orthorhombic Si2CN4 (Aea2, #41), Sn_C defect by DD-RSH-CAM (remark: this charge state isn't settled) → d_min(Sn–N), q = -4 1.96 angstrom, displacement of Sn from the lattice site in charge state -4 1.42 angstrom